DFT-PBEsol predicts that the band of the antisymmetric Si-O stretch of O bonded to two Si (one mode per cell) at the reacting site before the step O-SiMe3* + InMe3 → O-InMe2* + SiMe4 (earlier: SiMe3(NMe2) binds at O-H and loses NMe2 as HNMe2) on α-cristobalite SiO2(101) with 4.9 single silanols per nm² (1.6 nm² cell) (remark: not checked against measurements) has an IR intensity per cell with the field normal to the surface of 310 km/mol.